First-principles data

Calculations on a Bi-on-Sr substitution in Sr2AsI (space group R-3m, no. 166) (1 in 14) with r2SCAN meta-GGA yield a calculated maximum gap around the Fermi energy of 1.242 eV and a calculated energy separation between the highest filled and lowest empty states of 0.314 eV.